| Crystal | Symmetry | Method | Atomic volume [Å^3/atom] |
|---|---|---|---|
| hexagonal Zr₆CrSb₂ | P6̄2m, no. 189 | HSE06 | 21.3 |
| K3RbMgP2 | R3m | r2SCAN | 37.8 |